Calculations on the added Al atom (originally bonded to 5 F) carrying 2 dmae (the surface has 2 F fewer; dmae = 2-dimethylaminoethoxide) on α-AlF₃(011̄2) decorated with a single added AlF₃ unit (1.92 nm² cell) with r2SCAN+rVV10 yield a Bader charge of the Al atom of 2.62 e, a total Bader charge on the ligands of -1.55 e, a displacement of the Al atom away from the surface of -0.14 angstrom, a minimum Al-surface bond length of 1.87 angstrom and a number of unbroken bonds between the Al atom and the surface of 3. Calculations on a top Al atom (originally bonded to 3 F and 3 O) carrying 3 SCH3 (the surface has 3 F fewer) on fluorinated α-Al₂O₃(0001), θ(F) = 10.2 nm⁻² (in a rebuilt form of the surface, 1.37 nm² cell) with r2SCAN+rVV10 (remark: a state may be metastable; the surface has many rebuilt forms, and lower ones may exist) yield a Bader charge of the Al atom of 2.48 e, a total Bader charge on the ligands of -2.25 e, a displacement of the Al atom away from the surface of 0.15 angstrom, a minimum Al-surface bond length of 1.88 angstrom and a number of unbroken bonds between the Al atom and the surface of 3.